First-principles data

Compound	Symmetry	Method	Lowest optical phonon frequency at Γ (imaginary shown as negative) [cm^-1]
Pd2InAl	P4/mmm	r2SCAN	86.91